Q: What does LAK ΔSCF on r²SCAN geometries give for an O atom (neighbours Ga at 1.94 Å (which has 6 O), Ga at 1.97 Å (5 O), In at 2.06 Å (5 O); 2.81 Å from the defect) at an O vacancy (charge 0; the missing O was bonded to 2 In and 1 Ga; nearest metals In at 2.2 Å, In at 2.3 Å, Ga at 2.9 Å, In at 3.0 Å and Zn at 3.4 Å) in amorphous mixed oxide of indium, gallium and zinc in the atomic proportions 2:3:1 (remark: not checked against measurements; a learned potential made the glass; it may ionize in a larger cell)?
A: The O 1s core-level shift (CLS) from the mean O binding energy in the pristine film is -0.61 eV.

Q: What does scalar-relativistic r²SCAN give for an isolated pair of neutral Rh and Cs atoms (lowest electronic state found, spin-unrestricted)?
A: The N_α − N_β at R = 1 Å is 0.00, the N_α − N_β at R = 1.1 Å is 0.00, the N_α − N_β at R = 1.2 Å is 0.00, the N_α − N_β at R = 1.3 Å is 0.00, the N_α − N_β at R = 1.4 Å is 0.00 and the N_α − N_β at R = 1.5 Å is 0.00.

Q: What does HSE06 on r²SCAN+rVV10 geometries give for an unsupported (011) nanosheet comprising 7 cationic layers of orthorhombic Pbcn-HfO2 (indices in the a, b, c = 4.9, 5.7, 5.2 Å setting, adsorbate-free) (remark: not checked against measurements; the k-mesh can miss a band edge)?
A: The ionisation energy (mean of both faces) is 8.20 eV, the electron affinity averaged over both surfaces is 2.37 eV and the calculated band gap E_g (counting any surface states) is 5.84 eV.

Q: What does rev-vdW-DF2 give for the conversion of surface-bound NH3 to surface-bound NH2 and one H adatom on Ir(111) with acac preadsorbed at an areal density of 1.9 nm⁻² (1.61 nm² cell, acac: acetylacetonate)?
A: The N-H bond length in the transition state (breaking bond) is 1.64 Å, the absolute value of the transition-state imaginary frequency, frozen slab is 844 cm^-1, the transition-state net Bader charge of the adsorbate is -0.08 e and the zero-point vibrational energy correction to the forward reaction barrier is -0.25 eV.